{"compound": "monoclinic HfO2", "space_group": "P21/c", "system": "F on O's site next to interstitial F, in its lowest form at each charge", "method": "HSE06", "remark": "not checked against measurements", "ΔV_rel (q = -1, E_F = E_V) [Å³]": 3.3, "relaxation volume for q = -1, E_F at the CBM [Å³]": 3.2}
{"compound": "ruthenium", "space_group": "P63/mmc", "system": "Ca_Ru center", "method": "r²SCAN", "relaxation volume in a 216-site supercell [Å³]": 8.5, "separation between the defect atom and its nearest Ru neighbour [Å]": 2.74, "Bader net charge of the calcium atom forming the defect [e]": 1.14}
{"compound": "zircon (ZrSiO4)", "system": "(H_i + F_O) complex, ground-state configuration in each charge state", "method": "DD-r2SCAN", "remark": "not checked against measurements", "relaxation volume of the defect with charge 0 [Å³]": 2.2, "formation energy sensitivity to equibiaxial tensile strain in the (001) plane for the defect with charge 0, ∂E_form/∂ε [meV/%]": -1, "lowest slope of formation energy vs. tensile strain among defect orientations, uniaxial stress along [100], charge 0 [meV/%]": -7, "strain derivative of the defect formation energy for uniaxial stress along [100] (tensile strain positive), charge state 0, maximum over defect orientations [meV/%]": 6}
{"compound": "theta-TaN", "space_group": "P-6m2", "system": "interstitial B, in the lowest form on its migration path", "method": "RPBE", "remark": "a rival form or path lies close; not checked against measurements", "V_rel [Å³]": 11.1}
{"compound": "4H-silicon carbide", "system": "(H_i + Cl_C) complex, ground-state configuration in each charge state", "method": "HSE06", "remark": "not checked against measurements", "ΔV_rel (q = +2, E_F = E_V) [Å³]": 13.1, "relaxation volume for q = +2, E_F at the CBM [Å³]": 13.8, "dΔE_f/dε for (001) in-plane biaxial strain (positive in tension), q = +2, ε_F = 0 at the VBM [meV/%]": -418, "rate of change of the formation energy with uniaxial-stress tensile strain along [100], q = +2, Fermi energy at the valence band edge, lowest value over orientations [meV/%]": -169, "max. dE_f/dε over orientations (uniaxial stress ∥ [100], tensile ε > 0, q = +2, E_F = E_VBM) [meV/%]": -157}
{"compound": "rhodium", "system": "(V_Rh + Sn_Rh) complex, at the global minimum of its migration energy profile", "method": "RPBE", "remark": "the same calculation in PBEsol missed its lab check", "V_rel [Å³]": 0.9}
{"compound": "alpha-Al2O3", "space_group": "R-3c", "system": "Cd on Al's site, in its lowest form at each charge", "method": "HSEsol", "remark": "not checked against measurements", "relaxation volume of the defect with charge 0 [Å³]": 10.5}
{"compound": "gallium phosphide", "system": "As_i center, at the global minimum of its migration energy profile", "method": "r²SCAN", "remark": "a rival form or path lies close; not checked against measurements", "ΔV_rel (q = -1, E_F = E_V) [Å³]": 27.7, "relaxation volume for q = -1, E_F at the CBM [Å³]": 30.7}